Simulation summary

Within r2SCAN+rVV10, a (110)-cut slab of B1-MgO (Fm-3m) with 10 cationic layers and vacuum on both sides (2×2 in-plane cell, NH takes the place of 2 of the oxygen atoms per 50 Å² of each surface) (remark: not checked against measurements; sensitive to the arrangement of H) is found to have an effective coordination number (ECN) in cation layer 1, counting from the face with higher E_vac of 3.9, an effective coordination number (ECN) in cation layer 2, counting from the face with higher E_vac of 5.9, an effective coordination number (ECN) in cation layer 3, counting from the face with higher E_vac of 6.0, an effective coordination number (ECN) in cation layer 4, counting from the face with higher E_vac of 6.0, an effective coordination number (ECN) in cation layer 5, counting from the face with higher E_vac of 6.0 and an effective coordination number (ECN) in cation layer 6, counting from the face with higher E_vac of 6.0. Within r2SCAN+rVV10, a free-standing (001) film of 10 cation layers cut from rutile (P42/mnm) TiO2 (2×2 cell, with 2 NH3 taken up on each face per 84 Å² cell) (remark: not checked against measurements) is found to have an ECoN in cation layer 1 from the surface (mean of both sides) of 4.1, an ECoN in cation layer 2 from the surface (mean of both sides) of 4.6, an ECoN in cation layer 3 from the surface (mean of both sides) of 5.5, an ECoN in cation layer 4 from the surface (mean of both sides) of 5.5 and an ECoN in cation layer 5 from the surface (mean of both sides) of 5.7. Within r2SCAN+rVV10, a vacuum-separated HfO₂ (100) slab containing 5 cation planes and constructed from the nonpolar orthorhombic structure (space group Pbcn) (clean slab, indexed to a 4.9 × 5.7 × 5.2 Å bulk cell) (remark: not checked against measurements) is found to have an ECoN in cation layer 1 from the surface (mean of both sides) of 4.7, an ECoN in cation layer 2 from the surface (mean of both sides) of 5.9 and an ECoN in cation layer 3 from the surface (mean of both sides) of 5.9. a freestanding Hf₀.₅Zr₀.₅O₂ membrane with (100) faces and 8 cation layers, derived from the tetragonal P42/nmc polymorph (cations ordered in alternating Hf and Zr planes, 5 H₂O added to each face of the 37 Å² surface cell, Miller indices for a 3.6 × 3.6 × 5.2 Å cell) was studied in r2SCAN+rVV10 (remark: not checked against measurements; some molecules are loosely bound and turn easily; sensitive to the arrangement of H), where its effective coordination number (ECN) in cation layer 1, counting from the face with higher E_vac equals 5.9, its effective coordination number (ECN) in cation layer 2, counting from the face with higher E_vac equals 7.0, its effective coordination number (ECN) in cation layer 3, counting from the face with higher E_vac equals 6.8, its effective coordination number (ECN) in cation layer 4, counting from the face with higher E_vac equals 6.8, its effective coordination number (ECN) in cation layer 5, counting from the face with higher E_vac equals 6.7 and its effective coordination number (ECN) in cation layer 6, counting from the face with higher E_vac equals 6.5. a freestanding (100)-oriented antipolar Pbca ZrO₂ thin film with a thickness of 3 cation layers (clean slab, indexed to a 10.1 × 5.3 × 5.1 Å bulk cell) was studied in r2SCAN+rVV10 (remark: not checked against measurements; it may have no barrier to the lower form; only metastable), where its effective coordination number (ECN) in cation layer 1, counting from the face with higher E_vac equals 4.4, its effective coordination number (ECN) in cation layer 2, counting from the face with higher E_vac equals 6.6 and its effective coordination number (ECN) in cation layer 3, counting from the face with higher E_vac equals 5.2.